The (101) surface of CaCu4Zn5In2 (space group P4/mbm) (slab: large) was studied in the study of adsorption in BEEF-vdW (on RPBE's structures), where its spread of the adsorption energy of H over BEEF-vdW's ensemble equals 0.11 eV. Within the study of a defect in HSE06 (with r²SCAN's lattice and size correction), Br on S's site in Be5SeS4 (space group R3m) is found to have a Br's donor level below the conduction-band bottom, by HSE06 of 0.60 eV, a defect's acceptor level by HSE06, above the valence-band top of 3.21 eV and a defect's deepest level by HSE06, from the nearer band edge of 0.60 eV. Ni<sub>4</sub>RhGaAl<sub>4</sub> (space group #160) was studied in HSE06+D3, where its energy of formation equals -0.83 eV per atom. Within r2SCAN meta-GGA, Ta<sub>3</sub>NbRe<sub>4</sub> (space group #139) is found to have a density of 17.68 g/cm³, an energy above competing phases of 1 meV/atom, a cohesive energy of 8.03 eV/atom and a states at Fermi level of 0.21 per eV per atom. BiRhSn<sub>6</sub>Ge<sub>16</sub>O<sub>48</sub> (space group #1) was studied in r²SCANh, where its volume equals 13.1 Å³ per atom. B<sub>6</sub>AsP<sub>5</sub> (space group #157) was studied in r2SCAN meta-GGA, where its shear modulus equals 168 GPa and its Young's modulus equals 376 GPa. Within r2SCAN meta-GGA, K<sub>2</sub>NaSrCaY<sub>3</sub>Mn<sub>4</sub>O<sub>16</sub> (space group #2) is found to have an energy above competing phases of 35 meV/atom. Within r²SCAN+rVV10, BiZr<sub>4</sub>Te<sub>3</sub> (space group #59) is found to have a shear modulus of 36 GPa and a Young's modulus of 87 GPa. BeZnAsI (space group #156) was studied in HSE06 hybrid DFT, where its computed band gap equals 1.35 eV. A (001) slab of MoHg<sub>7</sub>As<sub>6</sub>P<sub>6</sub>O (space group #1) was studied in r²SCAN+rVV10, where its surface energy equals 0.35 J/m². BaCu<sub>2</sub>O<sub>4</sub> (space group #12) was studied in r2SCAN meta-GGA, where its energy of formation equals -1.40 eV per atom. Within HSE06 hybrid DFT, AuP5O13 (space group Cc) is found to have a computed least direct gap of 2.96 eV and a computed band gap with spin-orbit coupling of 2.86 eV. Within r2SCAN meta-GGA, Li<sub>2</sub>As<sub>7</sub>Te<sub>12</sub> (space group #8) is found to have a volume of 28.3 Å³ per atom. BaPtSb (space group #187) was studied in r2SCAN meta-GGA, where its energy of formation equals -1.09 eV per atom. Zr<sub>4</sub>Al<sub>3</sub>Pb<sub>2</sub>C<sub>5</sub> (space group #160) was studied in r2SCAN meta-GGA, where its volume equals 15.6 Å³ per atom. Within DFT (PBEsol), the (100) surface of ZrNbNi6 (space group Cmmm) (no spin) is found to have a surface energy of 2.49 J/m².